At the rev-vdW-DF2//r2SCAN+rVV10 level, atomic H adsorbed on α-cristobalite SiO2(101) with 4.9 Si-CH3 per nm² (coverage 0.61 per nm², reacted: CH4 (with CH3 from the surface, unbound)) (remark: not checked against measurements; other products may be lower) shows a reactive adsorption energy from the gas (negative if exothermic) of -0.81 eV.
According to DD-PBE0 on r2SCAN geometries, interstitial Mo in amorphous Nb2O5 (charge +2, Fermi level at mid-gap, mean over cells' lowest sites) (remark: not checked against measurements; a learned potential made the glass) has a solution energy (against a free Mo atom) of -7.22 eV.
According to r²SCAN, Mg-for-Ta substitution in amorphous TaN (mean over sites) (remark: a learned potential made the glass) has a Bader charge of Mg of 1.69 e, a Bader volume of Mg of 4.8 Å³, a magnetic moment of Mg of 0.0 μB and a distance from Mg to its nearest atom of 2.03 Å.
At the r2SCAN+rVV10 level, vacancy-compensated Co-doped Pca2₁ HfO2, Co on 6.25% of cation sites and vacancies on 3.12% of O sites (stress-free, one quasi-random Hf30Co2O62 cell) shows a mean Born effective charge of Co of 2.28 e, a mean Born effective charge of Hf of 5.16 e and a mean Born effective charge of O of -2.57 e.
At the HSE06 level, a Mn(Si) center in 4H-carborundum (on the hexagonal site of Si, net spin 4 μB at charge -1 and 5 μB at charge -2) (remark: such energies were too low in their lab check) shows a vertical emission energy if radiative (electron capture at charge -1) of 0.68 eV, a vertical photoionization energy (electron release from charge -2) of 1.39 eV, a vertical emission energy if radiative (hole capture at charge -2) of 1.75 eV and a vertical photoionization energy (hole release from charge -1) of 2.46 eV.
According to r2SCAN+rVV10, the reaction Si-O + HBr → Si-Br + H-O of one molecule with one Si-O bond in organosilicate glass (SiCOH) with CH3/Si = 1 (Si22C22O33H66 model) (at one 1.63 Å bond picked as typical, with the attacked Si bonded to 3 O and 1 C, and the leaving O to 2 Si at an angle of 133° to the bond) (remark: this method missed its lab check on reaction energies; the glass is a bond-switching model) has a free energy of reaction (each gas at 1 bar, 25 °C) of 1.04 eV, a free energy of reaction (each gas at 1 bar, 400 °C) of 1.59 eV and a free energy of reaction (each gas at 1 bar, 900 °C) of 2.30 eV.
According to RPBE//rev-vdW-DF2, an adlayer of (CH3)3CN on Mo/N-terminated β-Mo2N(001) (1.62 nm² cell) (remark: not checked against measurements; a forced packing, past saturation) has a mean formation energy per adsorbate (4.3 per nm², against CH4(g), NH3(g) and H2(g)) of 4.61 eV.
According to r2SCAN-D4/SMD//B3LYP-D4 with no outer waters, the aqueous equilibrium [Ga(H2O)6]³⁺ + F⁻ ⇌ [GaF(H2O)5]²⁺ + H2O (remark: the same calculation in ωB97M-V/SMD missed its lab check; the method's mean absolute error on like measurements is 8.8 log units) has a log10 of the binding constant at 25 °C of 24.7.
According to DD-r2SCAN, the F(O)-N(O) complex in cubic yttrium(III) oxide (space group No. 206) (in its lowest form at each charge) (remark: the supercell may bias an open shell's anisotropy; not checked against measurements) has a slope of the formation energy with tensile biaxial strain in the (001) plane (charge +1, Fermi level at the valence band top, minimum over orientations) of -57 meV/%, a slope of the formation energy with tensile biaxial strain in the (001) plane (charge +1, Fermi level at the valence band top, maximum over orientations) of -17 meV/%, a slope of the formation energy with tensile strain under uniaxial stress along [110] (charge +1, Fermi level at the valence band top, minimum over orientations) of -38 meV/% and a slope of the formation energy with tensile strain under uniaxial stress along [110] (charge +1, Fermi level at the valence band top, maximum over orientations) of 1 meV/%.
According to HSE06 on r2SCAN geometries, an O atom (bonded to 1 In, 1 Ga and 1 Zn; 3.91 Å from the defect) at interstitial H (charge +1; as a hydroxyl; nearest metals Zn at 2.4 Å, Ga at 2.5 Å, Zn at 2.7 Å, Zn at 3.3 Å and Zn at 3.3 Å) in a-InGaZnO4 at a low density of 4.75 g/cm³ (remark: such values missed their lab check; a learned potential made the glass; includes a lasting rearrangement of the glass) has a quadrupole coupling C_Q of ¹⁷O of 6.38 MHz.
At the r²SCAN level, (Lu, Ta)-codoped t-Hf0.5Zr0.5O2 (P42/nmc) with dopants on 3.12% and 3.12% of cation sites, respectively (stress-free, one quasi-random Hf15Zr15LuTaO64 cell) (remark: the same calculation in r2SCAN+rVV10 missed its lab check) shows an energy relative to the polar Pca21 phase of 53.0 meV per formula unit.
At the r2SCAN + defect scattering theory level, a S(Ru) center in ruthenium metal (space group No. 194) shows a residual resistivity in the dilute limit (averaged over directions) of 9.45 μΩ cm per at.%, a residual resistivity in the dilute limit (along a) of 10.0 μΩ cm per at.% and a residual resistivity in the dilute limit (along c) of 8.34 μΩ cm per at.%.